amorphous HfO2 with 6.7 OH per nm², then modified (added HCl: 0.8 per nm²), recoil ejection of HfCl from the surface, HfCl recoiling as a unit along the outward normal, bound to the surface by 6 Hf–O bonds, its Hf initially 3.26 Å below the uppermost atom, 1.19 nm² supercell at 0 K; r2SCAN molecular dynamics (remark: not checked against measurements; may be off, as the trajectory didn't conserve energy well; a learned potential made the glass); estimated residual outward kinetic energy of HfClO(OH) after escape, for a recoil energy of 20.41 eV: 1.13 eV